Simulation summary

[PBEsol on r2SCAN geometries] (-111) surface of monoclinic HfO2, originally clean, then Br-substituted (O replaced by 2 Br, 0.8 per nm²), recoil ejection of HfBr from the surface, outward-normal kick to the whole HfBr group incl. shared ligands, 6 Hf-O and 1 Br-Hf bonds to the surface, Hf 2.67 Å below the highest atom, 1.31 nm² cell, 0 K (remark: not checked against measurements): energy to remove a neutral HfBr fragment to infinity without any relaxation = 21.51 eV